Compound & Space group & Method & Remark & B/G & v$_{l}$ [km s⁻¹] & v$_{t}$ [km s⁻¹] & Average elastic wave velocity v$_{m}$ [km s⁻¹] & T$_{D}$ [K] & κ$_{ph}$,min [W/mK] \\
\hline
SrBi$_{2}$O$_{6}$ & P6$_{3}$/mcm, No. 193 & r2SCAN & - & 2.59 & 4.30 & 2.17 & 2.44 & 287 & 0.75 \\
GaCrSe3 & Pnma & r2SCAN & - & 1.70 & 3.60 & 2.07 & 2.29 & 236 & 0.51 \\
Fe$_{2}$RhPd & P4/mmm, No. 123 & r2SCAN & metallic, and in good metals electrons carry most of the heat & 2.98 & 5.32 & 2.56 & 2.88 & 359 & 1.0 \\
Cu2PO4 & P-1 & r2SCAN & - & 2.21 & 5.49 & 2.92 & 3.26 & 428 & 1.2 \\
KVO$_{2}$(SO$_{4}$)·H$_{2}$O & P2$_{1}$2$_{1}$2$_{1}$, No. 19 & r2SCAN & - & 1.71 & 4.57 & 2.62 & 2.91 & 379 & 1.0 \\
Zr$_{3}$VRu$_{4}$ & P4/mmm, No. 123 & r2SCAN & metallic, and in good metals electrons carry most of the heat & 2.36 & 5.83 & 3.03 & 3.39 & 398 & 1.0 \\
Mo$_{2}$N$_{3}$ & Cm, No. 8 & r2SCAN & metallic, and in good metals electrons carry most of the heat & 1.51 & 8.23 & 4.88 & 5.41 & 728 & 2.0 \\
MgTeO$_{4}$ & P2$_{1}$/c, No. 14 & r2SCAN & - & 1.53 & 7.18 & 4.24 & 4.70 & 627 & 1.7 \\
V$_{6}$Ga$_{2}$P & P$\bar{6}$2m, No. 189 & r2SCAN & metallic, and in good metals electrons carry most of the heat & 1.34 & 5.91 & 3.61 & 3.99 & 495 & 1.3 \\
Hf$_{2}$NiIr$_{3}$Si$_{4}$ & P$\bar{4}$m2, No. 115 & r2SCAN & metallic, and in good metals electrons carry most of the heat & 3.43 & 4.95 & 2.27 & 2.56 & 308 & 0.87 \\
G-type lanthanum disilicate & - & r2SCAN & - & 2.14 & 5.52 & 2.96 & 3.31 & 405 & 1.1 \\
DyCr$_{2}$Ge$_{2}$ & I4/mmm, No. 139 & r2SCAN & metallic, and in good metals electrons carry most of the heat & 1.63 & 4.77 & 2.77 & 3.07 & 349 & 0.84 \\